DFT results

When bulk CuAlSe2 (I-42d) is measured, the band gap is 2.7 eV.
Task: estimate the HSE12 result for tetragonal copper aluminum diselenide (101) [P4$_2$/m] (slab thickness = 8.3 Å).
Answer: calculated bandgap energy 3.43 eV

Q: What does N12 give for a neutral Sn antisite on the Ge site (SnGe) (site 2 of 2) in tetragonal SnGe$_5$N$_8$ [I$\bar{4}$] (28-atom supercell, referenced to the pure elements) (remark: doubtful: it includes the strain energy of another functional's geometry)?
A: The formation enthalpy is 0.52 eV.